First-principles data

DFT-r2SCAN run on interstitial H in a stack of monoclinic HfO2(010) between Mo(110) electrodes with 5.6 more O per nm², sheet concentration of 9.4×10¹³ cm⁻² in monoclinic-phase HfO2, located 7.8 Å from the electrode's outer atomic plane at interface 1 (remark: one site in one model; only one void was searched; not checked against measurements) finished: E_form (EF = electrode Fermi level, μ referenced to molecular H2) = 1.34 eV
DFT-r2SCAN run on Ti in place of Hf in the a-HfO2 stack between TiN(001) electrodes, with an added 5.2 O/nm², site coordinated to 1 N and 7 O, 2.6 Å from the electrode's surface plane at interface 1, 8.6×10¹³ cm⁻² (remark: one site in one model; not checked against measurements) finished: formation energy at the electrode's Fermi level (against hcp Ti and hcp Hf) = 1.73 eV
DFT-r2SCAN run on oxygen monovacancy in a TiN(111)/Hf0.5Zr0.5O2 (orthorhombic)/TiN(111) trilayer containing 5.6 surplus O atoms per nm², 6.2 Å from the surface atomic plane of the electrode at interface 2, on an orthorhombic Hf0.5Zr0.5O2 site coordinated to 2 Hf and 1 Zr, areal concentration 6.3×10¹³ cm⁻² (remark: one site in one model; not checked against measurements) finished: E_form (EF = electrode Fermi level, μ referenced to molecular O2) = 6.63 eV, O scavenging energy, site to electrode interstitial (negative if favorable) = 7.76 eV, gettering energy of this site's O at pre-existing N vacancies in the electrode (negative = favorable) = 1.69 eV, E(O moved to nearer interface) − E(O at this site) = 2.80 eV
DFT-r2SCAN run on O vacancy in an a-HfO2 stack contacted on both sides by TaN(001) electrodes, site in the amorphous HfO2 film with 3 Hf bonds, 3.8 Å from the electrode's outermost plane at interface 1, 8.0×10¹³ cm⁻² (remark: one site in one model; not checked against measurements) finished: E_form (EF = electrode Fermi level, μ referenced to molecular O2) = 6.04 eV, O scavenging energy, site to electrode interstitial (negative if favorable) = 5.02 eV, gettering energy of this site's O at pre-existing N vacancies in the electrode (negative = favorable) = 4.13 eV, E(O moved to nearer interface) − E(O at this site) = 0.74 eV
DFT-r2SCAN run on La on Hf's site in a stack of monoclinic HfO2(010) between W(110) electrodes with 5.6 more O per nm², 2.7 Å from the electrode's outer plane at interface 1, at a site bonded to 6 O, 9.4×10¹³ per cm² (remark: one site in one model; not checked against measurements) finished: defect formation energy with EF fixed at the electrode's Fermi level and bulk dhcp La and hcp Hf as reservoirs = 0.71 eV
DFT-PBEsol run on Si on Hf's site in a stack of amorphous HfO2 between Ti3AlC(001) electrodes, 3.2 Å from the electrode's outer plane at interface 1, in the amorphous HfO2, at a site bonded to 1 Al + 5 O, 7.2×10¹³ per cm² (remark: one site in one model; not checked against measurements) finished: formation energy ΔE_form at μe = electrode Fermi energy (reference phases: Si and HCP Hf) = 3.30 eV
DFT-HSE06 run on vacancy on an O site in a stack of m-HfO2(001) with TaC(001) electrodes on both sides, site coordinated to 2 Hf and 1 Ta, 2.1 Å from the electrode's surface plane at interface 2, 7.5×10¹³ cm⁻² (remark: one site in one model; includes another atom's leaving its site; not checked against measurements) finished: E_form (EF = electrode Fermi level, μ referenced to molecular O2) = 4.43 eV, O scavenging energy, site to electrode interstitial (negative if favorable) = 5.91 eV, gettering energy of this site's O at pre-existing C vacancies in the electrode (negative = favorable) = 2.13 eV, E(O moved to nearer interface) − E(O at this site) = -0.22 eV
DFT-PBEsol run on Al replacing Ti in the TiN(001)/m-ZrO2(010)/TiN(001) MIM stack, electrode surface layer at interface 1, local coordination 5×N + 1×O, areal concentration 9.2×10¹³ cm⁻² (remark: one site in one model; not checked against measurements) finished: E_f(EF = electrode Fermi level) vs. fcc Al and hcp Ti = 1.60 eV
DFT-PBEsol run on V_O in the a-SiO2/Mo(110) stack (two Mo(110) electrodes, O excess of 1.8 nm⁻²), site coordinated to 2 Mo and 1 Si, 1.7 Å from the electrode's surface plane at interface 1, 8.9×10¹³ cm⁻² (remark: one site in one model; only metastable here; includes a wider rearrangement of the stack; not checked against measurements) finished: E_form (EF = electrode Fermi level, μ referenced to molecular O2) = 4.26 eV, O scavenging energy, site to electrode interstitial (negative if favorable) = 3.33 eV, E(O moved to nearer interface) − E(O at this site) = 0.17 eV
DFT-PBEsol run on N_i defect in an MIM stack, Ru(0001)/a-HfO2/Ru(0001), 1.0 angstrom from the electrode's outer atomic plane at interface no. 1, 10.5×10¹³ per square centimetre (remark: one site in one model; not checked against measurements) finished: E_form (EF = electrode Fermi level, μ referenced to molecular N2) = -1.57 eV
DFT-PBEsol run on V_O in the a-Al2O3/W(110) stack (two W(110) electrodes, O excess of 6.2 nm⁻²), site coordinated to 1 Al and 3 W, 1.4 Å from the electrode's surface plane at interface 2, 8.8×10¹³ cm⁻² (remark: one site in one model; not checked against measurements) finished: E_form (EF = electrode Fermi level, μ referenced to molecular O2) = 4.09 eV, O scavenging energy, site to electrode interstitial (negative if favorable) = 4.25 eV, E(O moved to nearer interface) − E(O at this site) = 0.10 eV